Calculated properties

Compound; Symmetry; Case; Functional; Remark; Result
SnTi4GeAs2Te4; #121; -; GAM; doubtful: it includes the strain energy of another functional's geometry; formation energy per atom -0.2 eV atom⁻¹
intermetallic TiLi2; #191; -; GGA-PBEsol; -; formation energy per atom 0.4 eV atom⁻¹
1T-TaSe2; -; -; LDA; -; D(E) averaged from about 0.4 eV below to about 0.4 eV above E_F 0.508 states/eV per atom
molybdenum sulfide MoS2; #166; with the lattice vectors of HfS2; HSE; -; magnetic moment 0.7 μ_B/atom